DFT results

## SrLaFe$_4$Si$_4$ in P4/mmm, tetragonal
r2SCAN results
magnetic moment: 0.00 μB per atom

## Cu$_2$ZnO$_2$ in Pna2$_1$, orthorhombic
r2SCAN results
magnetic moment: 0.00 μB per atom

## Ti$_5$MoAl$_2$ in P$\bar{4}$m2, tetragonal
PBEsol results
magnetic moment: 0.00 μB per atom

## Ta$_4$WFe in P$\bar{3}$m1, trigonal
r2SCAN results
magnetic moment: 0.00 μB per atom

## LaTa$_2$NbN$_6$ in P2$_1$/c, monoclinic
HSE06 results
magnetic moment: 0.00 μB per atom

## InB in P2/m, monoclinic
r2SCAN results
magnetic moment: 0.00 μB per atom

## Fe9P in P63/mmc
r2SCAN results
magnetic moment: 2.29 μB per atom

## MoNi4P in P21/m
r2SCAN results
remark: the magnetic order is undecided
magnetic moment: 0.24 μB per atom

## GaSiBO$_5$ in Cmcm, orthorhombic
r2SCAN results
magnetic moment: 0.00 μB per atom

## Sc$_4$CoRu$_7$Sb$_4$ in P$\bar{4}$3m, cubic
r2SCAN results
remark: the magnetic order is undecided
magnetic moment: 0.07 μB per atom

## SrZrSi in P4/nmm, tetragonal
r2SCAN results
remark: the magnetic order is undecided
magnetic moment: 0.00 μB per atom

## Ag$_3$ZnO$_2$ in P$\bar{3}$m1, trigonal
r2SCAN results
remark: the magnetic order is undecided
magnetic moment: 0.04 μB per atom

## Sr$_2$YAlO$_5$ in P2$_1$/c, monoclinic
r2SCAN results
magnetic moment: 0.00 μB per atom

## CuCoF$_3$ in R$\bar{3}$c, rhombohedral
r²SCAN+U results
magnetic moment: 0.00 μB per atom

## Gd2VO5 in P21/m
r²SCAN+U results
magnetic moment: 0.00 μB per atom

## Zn2Ni2O5 in C2/m
r²SCAN+U results
magnetic moment: 0.22 μB per atom